Computed values

PET-OMat-S (machine-learned potential) run on CaMnAsH [P4/nmm], at 10 GPa finished: cell volume per atom = 13.5 Å3/atom
DFT (PBEsol) run on PbCd2S3 [P3m1] finished: cell volume per atom = 27.6 Å3/atom